Calculated properties

An N atom (in C4H13N2Si; bonded to 2 C and Si) of reacted SiH(NMe2)3 (split into C4H13N2Si (on Hf and O) and C2H6N (on Hf)) on clean m-HfO2(001) (adsorbed at a surface density of 0.95 × 10¹⁴ per cm²) was studied in r2SCAN+rVV10 (remark: the surface is metastable, as it has a lower form; other products may be lower), where its bonded N–C distance equals 1.45 Å, its bonded N–Si distance equals 1.71 Å and its height above the topmost non-hydrogen atom of the adsorbate-free surface equals 3.1 Å. Within r2SCAN+rVV10, an N atom (in C10H24N3W; bonded to C and W, and to Al of the surface) of reacted W(NtBu)2(NMe2)2 (split into C10H24N3W (on Al and N) and C2H6N (on Al)) on clean (10-10) surface of AlN (adsorbed at a surface density of 0.59 × 10¹⁴ per cm²) (remark: other products may be lower) is found to have a bonded N–C distance of 1.48 Å, a bonded N–W distance of 1.87 Å, a bond length between adsorbate N and surface Al of 2.00 Å and a height above the topmost non-hydrogen atom of the adsorbate-free surface of 1.8 Å. Within r2SCAN+rVV10, an N atom (in C12H29N3Ta; bonded to C and Ta) of the adsorbed product of the step O-H* + Ta(NtBu)(NEt2)3 → O-Ta(NtBu)(NEt2)2* + HNEt2 on a-InGaZnO4 (6.9 OH/nm²) (adsorbed at a surface density of 0.86 × 10¹⁴ per cm²) (remark: one small patch, and a learned potential made the glass; the surface is metastable, as it has a lower form; the product may have lower forms) is found to have a bonded N–C distance of 1.44 Å, a bonded N–Ta distance of 1.77 Å and a height above the topmost non-hydrogen atom of the adsorbate-free surface of 2.2 Å.